Simulation summary

[r2SCAN] Hg3 Mg3 Se5 Te1 in P3m1 (remark: without LO-TO splitting): ω_max(Γ) = 316 cm⁻¹